Simulation summary

bond scission in SiBrI3* yielding SiI3* + Br* on Si-terminated HfSi(210) (axes chosen so that b < c < a); harmonic transition-state theory on r2SCAN+rVV10//rev-vdW-DF2 (remark: the same calculation in rev-vdW-DF2 missed its lab check on barriers; an adsorbate has partly split; it probably has a faster way to split; a reactant or product has no intact minimum); log10 of the backward rate constant in s⁻¹ (300 °C, per site at unit coverages): 6.6
a-GaZnO (Ga:Zn = 1:1), H atom (neighbours Ga at 1.77 Å (which has 4 O), Ga at 1.77 Å (3 O); nearest O at 2.50 and 2.52 Å) at an O vacancy holding two H (charge +2; as one H on metal and a hydroxyl; the missing O was bonded to 2 Ga and 1 Zn; nearest metals Ga at 1.7 Å, Ga at 1.9 Å, Zn at 2.3 Å, Zn at 2.7 Å and Ga at 3.4 Å); HSE06 on r2SCAN geometries (remark: such values missed their lab check, which had only other elements; a learned potential made the glass); quadrupole coupling C_Q of ²H: 0.075 MHz; field-gradient asymmetry η: 0.10
cubic BN, substitutional C impurity at the B site next to a substitutional Mg impurity at the B site, charge -2, C1 symmetry, local vibrational mode: the only one; PBEsol at r2SCAN's lattice (remark: may lie within the host's longitudinal optical band); harmonic wavenumber: 1344 cm-1
HfZrO4 (Pc), substitutional Mg impurity at the Hf site next to a vacant O site, 2Hf+1Zr-coordinated O site (mean 2.11 Å), net spin polarization 0 μB in the 0 charge state and 1 μB in the -1 charge state; DFT (r2SCAN) (remark: the host also self-traps holes; such energies were too low in their lab check); vertical emission energy if radiative (hole capture at charge -1): 2.52 eV
amorphous HfO2 slab bearing 6.7 OH per square nanometer of surface, band of the bend of OH bonded to two Hf (the 3rd highest in wavenumber of 6 such; 3 modes per cell), cell area 1.2 nm²; DFT-PBEsol (remark: such values missed their lab check in r2SCAN+rVV10; one small patch, and a learned potential made the glass); harmonic wavenumber (intensity-weighted mean): 777 cm-1
amorphous oxide with a metal composition of In:Ga:Zn = 2:1:1, O atom (neighbours Ga at 1.90 Å (which has 4 O), In at 2.11 Å (5 O), In at 2.21 Å (6 O), Zn at 2.25 Å (5 O); 3.72 Å from the defect) at an O vacancy (charge 0; the missing O was bonded to 2 In, 1 Ga and 1 Zn; nearest metals Ga at 2.2 Å, Zn at 2.2 Å, In at 2.3 Å, In at 2.6 Å and In at 3.0 Å); DFT (r2SCAN) (remark: such values missed their lab check; a learned potential made the glass; includes a lasting rearrangement of the glass); quadrupole coupling C_Q of ¹⁷O: 2.98 MHz; field-gradient asymmetry η: 0.81
CH3C(CH2)CH3 on Al-terminated ZrAl3(110) with the ZrAl₃-type (D0₂₃) structure; optB88-vdW//rev-vdW-DF2 (remark: the same calculation in rev-vdW-DF2 missed its lab check); adsorption energy (negative if bound): -0.96 eV; formation energy (against CH4(g) and H2(g)): 2.31 eV
NiCl2 adsorbed on Ni/Si-terminated NiSi(111) precovered with 2.6 Si per nm², 1.16 nm² cell; rev-vdW-DF2 (remark: this method missed its lab check on clean surfaces; it may split as it lands); adsorption energy (negative if bound): -3.63 eV; change in adsorption energy from the clean surface (positive if weaker): 0.51 eV
the gas-phase dissociative electron attachment e⁻ + Se(OH)(OtBu) → Se(OH)⁻ + OtBu; r2SCAN-D4//ωB97X-D3(BJ) (remark: not checked against measurements); thermochemical threshold energy at 0 K: 0.70 eV
first transition state in the aqueous cleavage of the Sn-O bond of Sn(CH3)(OH)2-OSn(OH)2CH3 (a cluster model of a tin-oxo resist) by HBr, 3 further explicit waters, etchant at 1 mol/L, its parts already together, a path on which the metal first binds the new group; at this point: Sn-Br forms; B3LYP-D4/C-PCM; magnitude of the imaginary frequency: 32 cm-1
α-AlF3(11-20) surface, reaction Al(HCOO)2* + F* → Al vacancy + AlF(HCOO)2(g) at a top Al atom (originally bonded to 5 F), 1.39 nm² surface cell; rev-vdW-DF2//r2SCAN+rVV10 (remark: not checked against measurements); desorption energy of the etch product: 5.16 eV
cation-deficient wurtzite Zn0.67Mg0.33O with 4.17% of cation sites vacant to compensate Si on 4.17% of cation sites, zero external stress, random alloy modelled by one Zn28Mg16Si2O48 SQS, no domain walls; DFT (LDA) (remark: the same calculation in r2SCAN+rVV10 missed its lab check); piezoelectric constant d33: 17.3 pm/V; piezoelectric constant d31: -7.3 pm/V; piezoelectric constant d15: -11.3 pm/V; piezoelectric constant d33,f of a clamped film (along c): 9.02 pm/V